Simulation summary

cubic Zr3N4 (+2% (001) biaxial strain) was studied in PBEsol, where its lowest optical phonon frequency at Γ (imaginary shown as negative) equals 127.1 1/cm.